* protolytic elimination of HF from RhHF5 + H2 to form RhH2F4 in the gas phase: CCSD(T)//ωB97X-D3(BJ) (remark: the same calculation in ωB97M-V missed its lab check on transition metals' reaction enthalpies; a large T1 diagnostic; a species has a lower, rearranged form; a species is a high-lying quartet, not what would really form) ΔH of reaction at 298 K -113.5 kJ mol⁻¹
* gas-phase formation of HfClF3 and SnCl3F from HfF4 and SnCl4 via ligand exchange: r2SCAN-D4//ωB97X-D3(BJ) (remark: not checked against measurements) ΔH of reaction at 298 K 49.5 kJ mol⁻¹
* gas-phase oxidative addition Rh(C2H4)Cp + HBr → RhH(C2H4)CpBr: r2SCAN-D4//ωB97X-D3(BJ) (remark: the same calculation in ωB97M-V missed its lab check on transition metals' reaction enthalpies) ΔH of reaction at 298 K -174.4 kJ mol⁻¹
* gas-phase abstraction ScCp2Cl + GeH3 → ScCp2 + GeH3Cl: r2SCAN-D4//ωB97X-D3(BJ) (remark: the same calculation in ωB97M-V missed its lab check on transition metals' reaction enthalpies) ΔH of reaction at 298 K 87.2 kJ mol⁻¹
* gas-phase abstraction SiH(N(CH3)2)3 + Br → Si(N(CH3)2)3 + HBr: PBE0-D3(BJ)//ωB97X-D3(BJ) ΔH of reaction at 298 K 17.1 kJ mol⁻¹
* protolytic elimination of HCl from YCl3 + H2O2 to form Y(OOH)Cl2 in the gas phase: PBE0-D3(BJ)//ωB97X-D3(BJ) (remark: the same calculation in ωB97M-V missed its lab check on transition metals' reaction enthalpies) ΔH of reaction at 298 K 7.5 kJ mol⁻¹
* protolytic elimination of HF from HfF4 + CH3CH2OH to form Hf(CH3CH2O)F3 in the gas phase: PW6B95-D3(BJ)//ωB97X-D3(BJ) (remark: the same calculation in ωB97M-V missed its lab check on transition metals' reaction enthalpies) ΔH of reaction at 298 K 25.8 kJ mol⁻¹
* gas-phase reaction Hf(MeCp)2(CH3)2 + SiF(OH)(OSiH3)2 → Hf(OSiF(OSiH3)2)(MeCp)(CH3)2 + MeCpH, second reactant: a molecular model of a silanol beside a fluoride; surface modeled: silica; MeCpH: 1-methylcyclopentadiene: ωB97M-V//ωB97X-D3(BJ) (remark: not checked against measurements) ΔH of reaction at 298 K -16.0 kJ mol⁻¹, molar Gibbs energy change on reaction at 100 °C and a pressure of 1 bar -22.5 kJ mol⁻¹, molar Gibbs energy change on reaction at 200 °C and a pressure of 1 bar -23.0 kJ mol⁻¹, molar Gibbs energy change on reaction at 300 °C and a pressure of 1 bar -23.2 kJ mol⁻¹, molar Gibbs energy change on reaction at 400 °C and a pressure of 1 bar -23.2 kJ mol⁻¹
* gas-phase HCl activation by Mo(C6H6)(CO)2 through oxidative addition to yield MoH(C6H6)Cl(CO)2: PW6B95-D3(BJ)//ωB97X-D3(BJ) (remark: the same calculation in ωB97M-V missed its lab check on transition metals' reaction enthalpies; the path may end in a higher isomer of the product) ΔH of reaction at 298 K -146.6 kJ mol⁻¹
* the gas-phase ligand exchange MoCl4 + GeH4 → MoHCl3 + GeH3Cl: r2SCAN-D4//ωB97X-D3(BJ) (remark: not checked against measurements) ΔH of reaction at 298 K 48.6 kJ mol⁻¹
* protolytic elimination of HBr from BBr(OCH3)2 + CH3OH to form B(OCH3)3 in the gas phase: ωB97M-V//ωB97X-D3(BJ) ΔH of reaction at 298 K -54.9 kJ mol⁻¹, molar Gibbs energy change on reaction at 100 °C and a pressure of 1 bar -42.9 kJ mol⁻¹, molar Gibbs energy change on reaction at 200 °C and a pressure of 1 bar -39.5 kJ mol⁻¹, molar Gibbs energy change on reaction at 300 °C and a pressure of 1 bar -36.2 kJ mol⁻¹, molar Gibbs energy change on reaction at 400 °C and a pressure of 1 bar -32.9 kJ mol⁻¹
* the gas-phase ligand exchange W(CH3)6 + Si2H6 → WH(CH3)5 + CH3SiH2SiH3: ωB97M-V//ωB97X-D3(BJ) (remark: not checked against measurements) ΔH of reaction at 298 K -41.9 kJ mol⁻¹, molar Gibbs energy change on reaction at 100 °C and a pressure of 1 bar -53.7 kJ mol⁻¹, molar Gibbs energy change on reaction at 200 °C and a pressure of 1 bar -56.6 kJ mol⁻¹, molar Gibbs energy change on reaction at 300 °C and a pressure of 1 bar -59.3 kJ mol⁻¹, molar Gibbs energy change on reaction at 400 °C and a pressure of 1 bar -62.0 kJ mol⁻¹
* gas-phase oxidative addition Rh(acac)(cod) + CH3CH2I -> Rh(C2H5)(acac)(cod)I (acac = acetylacetonate, cod = 1,5-cyclooctadiene), acac: acetylacetonate, cod: 1,5-cyclooctadiene: PBE0-D3(BJ)//ωB97X-D3(BJ) (remark: the same calculation in ωB97M-V missed its lab check on transition metals' reaction enthalpies) ΔH of reaction at 298 K 17.2 kJ mol⁻¹
* gas-phase HBr activation by Mo(CO)5 through oxidative addition to yield MoHBr(CO)5: CCSD(T)//ωB97X-D3(BJ) (remark: the same calculation in ωB97M-V missed its lab check on transition metals' reaction enthalpies; the path may end in a higher isomer of the product) ΔH of reaction at 298 K -100.0 kJ mol⁻¹
* protolytic elimination of HCl from MoH2Cl3 + H2 to form MoH3Cl2 in the gas phase: ωB97M-V//ωB97X-D3(BJ) (remark: this method missed its lab check on transition metals' reaction enthalpies) ΔH of reaction at 298 K 84.8 kJ mol⁻¹, molar Gibbs energy change on reaction at 100 °C and a pressure of 1 bar 79.7 kJ mol⁻¹, molar Gibbs energy change on reaction at 200 °C and a pressure of 1 bar 78.2 kJ mol⁻¹, molar Gibbs energy change on reaction at 300 °C and a pressure of 1 bar 76.9 kJ mol⁻¹, molar Gibbs energy change on reaction at 400 °C and a pressure of 1 bar 75.7 kJ mol⁻¹
* gas-phase SiHCl3 activation by RhCl(PF3) through oxidative addition to yield RhH(SiCl3)Cl(PF3): PW6B95-D3(BJ)//ωB97X-D3(BJ) (remark: the same calculation in ωB97M-V missed its lab check on transition metals' reaction enthalpies) ΔH of reaction at 298 K -177.9 kJ mol⁻¹
* abstraction Ta(CH3)3Cl2(g) + O(g) → Ta(CH2)(CH3)2Cl2(g) + OH(g): CCSD(T)//ωB97X-D3(BJ) (remark: the same calculation in ωB97M-V missed its lab check on transition metals' reaction enthalpies) ΔH of reaction at 298 K -17.4 kJ mol⁻¹
* gas-phase protolysis Al(CH3CH(CH3)O)(CH3)2 + CH3C(O)OH → Al(CH3CH(CH3)O)(CH3C(O)O)(CH3) + CH4: r2SCAN-D4//ωB97X-D3(BJ) ΔH of reaction at 298 K -217.9 kJ mol⁻¹
* protolytic elimination of HF from Al(OH)2F + H2O to form Al(OH)3 in the gas phase: CCSD(T)//ωB97X-D3(BJ) ΔH of reaction at 298 K 45.3 kJ mol⁻¹
* insertion reaction InCl3 + GeH2 → In(GeH2Cl)Cl2 in the gas phase: PBE0-D3(BJ)//ωB97X-D3(BJ) ΔH of reaction at 298 K -199.5 kJ mol⁻¹
* the gas-phase protolysis BCl2OH + H2O → BCl(OH)2 + HCl: r2SCAN-D4//ωB97X-D3(BJ) ΔH of reaction at 298 K -50.7 kJ mol⁻¹
* gas-phase ligand exchange Hf(N(CH3)2)3Cp + Zn(C2H5)2 → Hf(N(CH3)2)2(C2H5)Cp + Zn(N(CH3)2)(C2H5): r2SCAN-D4//ωB97X-D3(BJ) (remark: not checked against measurements) ΔH of reaction at 298 K 64.8 kJ mol⁻¹
* gas-phase reaction CoCp2 + Si(NH2)4 → Co(NH2)Cp + Si(NH2)3(cyclo[CHCHCHCHCH]), second reactant: a molecular model of an amino group; surface modeled: silicon nitride: r2SCAN-D4//ωB97X-D3(BJ) (remark: not checked against measurements) ΔH of reaction at 298 K 206.9 kJ mol⁻¹
* gas-phase protolysis TaCp(CO)4 + CH3OH → Ta(CH3O)(CO)4 + CpH: PW6B95-D3(BJ)//ωB97X-D3(BJ) (remark: the same calculation in ωB97M-V missed its lab check on transition metals' reaction enthalpies) ΔH of reaction at 298 K 116.4 kJ mol⁻¹